Calculated properties

[PBE0-D3(BJ)//ωB97X-D3(BJ)] the reactant complex of the gas-phase protolysis Ta(CH3)3Cl2 + PH3 → Ta(CH3)2(PH2)Cl2 + CH4, singlet (remark: not checked against measurements): enthalpy minus the summed enthalpies of the isolated reactants, all at 298 K = -9.1 kJ/mol